Computed values

With r2SCAN, we obtain for Cl in the fcc-Cu Σ9(111)/(-1-15)[1-10] asymmetric tilt GB (one solute atom per 1.00 nm²) (remark: this method missed its lab check) a minimum segregation energy over all sites, relative to a substitutional site in bulk Cu (negative if bound) of -0.75 eV.